Compound  Symmetry  Theory  Remark  Formation energy per atom [eV atom⁻¹]
CrMnSeTe  P3m1  PBEsol  doubtful: the run may have ended in a false, metastable or unconverged electronic or spin state  0.08